| formula | space group | system | theory | remark | result |
|---|---|---|---|---|---|
| KMnTe2 | I-4m2 | - | DFT (LDA) | - | magnetic moment per atom 1.00 μ_B/atom |
| Sr2ZrFeO6 | Fm-3m | - | DFT-PBEsol | doubtful | frequency of the lowest Γ-point optical mode (negative values denote imaginary frequencies) -62.28 cm⁻¹ |
| OsInO4 | P21/c | - | MACE-MPA-0 (machine-learned potential) | - | Debye temperature (elastic) 407.6 K |
| CdIn2GeSbAs3 | Cm | +1.5% uniaxial strain along [010] | DFT-PBEsol | - | atomic volume 28.2 Å^3/atom |
| Pt2RhAl | P4/mmm | - | optB86b-vdW | - | atomic volume 14.5 Å^3/atom |
| Hf2VW | Fm-3m | - | DFT-HSE06 | - | atomic volume 18.6 Å^3/atom |
| GaAl5SbAs5 | P3m1 | - | DFT-PBEsol | without LO-TO splitting | ω_max(Γ) 380 cm⁻¹ |
| In4NPAs2 | P3m1 | +3% (10-10) biaxial strain, out-of-plane dimension fixed | DFT-r2SCAN | - | frequency of the lowest Γ-point optical mode (negative values denote imaginary frequencies) 38.00 cm⁻¹ |
| Sn2Sb2Te5 | Cm | - | BEEF-vdW | - | E_f -0.16 eV atom⁻¹ |
| Pb2Cd2SeSTe2 | Pm | - | DFT-PBEsol | without LO-TO splitting | ω_max(Γ) 184 cm⁻¹ |
| AlBAsSb | Pmm2 | +4.5% [001] uniaxial strain | DFT-PBEsol | - | atomic volume 20.6 Å^3/atom |
| PbIn4P4Se | R3m | in the unit cell of CdIn4P4Se | DFT-HSE06 | - | ⟨d_NN⟩ 2.556 Å; average of the 4 shortest interatomic distances from the Pb site 2.831 Å |